DFT results

ωB97X-D3(BJ) predicts that gaseous RuH(iPr-amd)(CO)2⁺ (doublet, cation of: dicarbonyl(N,N'-diisopropylacetamidinato)hydridoruthenium) has a Hirshfeld partial charge on ruthenium of 0.37 e, a Hirshfeld charge of the lone H atom attached to the central Ru atom of -0.03 e, a Hirshfeld charge on the iPr-amd (N,N'-diisopropylacetamidinato) ligand of 0.58 e, a Hirshfeld charge on each CO ligand of 0.04 e, a Hirshfeld ρ_s(Ru) of 0.12 and a Hirshfeld spin on the terminal H bound directly to the central Ru of 0.00.